First-principles data

Q: What does HSE06-D3(BJ)//r2SCAN+rVV10 give for the reaction N-H* + Sn(NMe2)4 → N-Sn(NMe2)3* + HNMe2 (first ligand exchange) on α-cristobalite SiO2(101) with 4.9 NH2/nm² (A = 1.63 nm² per surface cell) (remark: r2SCAN+rVV10 missed its lab check on barriers; the surface is metastable, as it has a lower form)?
A: The activation barrier (from the adsorbed state) is 0.73 eV, the transition-state energy (relative to the separated reactants) is -0.21 eV, the reverse barrier (from the adsorbed products) is 0.50 eV and the overall barrier (largest rise from any state to a later one, desorption included) is 0.73 eV.

Q: What does ωB97M-V//r2SCAN+rVV10 with a CCSD(T) cluster correction give for the reaction AsH3(g) + H* → AsH2* + H2(g) (exchange with a surface group; the two bonds swap partners) at a surface Si atom that is rebonded to a step on H-covered Si(001)-2×1 with rebonded SB steps (4.73 nm² cell) (remark: not checked against measurements; a lower path may exist)?
A: The activation barrier (from the adsorbed state) is 2.50 eV, the transition-state energy (relative to the separated reactants) is 2.19 eV, the reverse barrier (from the adsorbed products) is 2.63 eV and the overall barrier (largest rise from any state to a later one, desorption included) is 2.50 eV.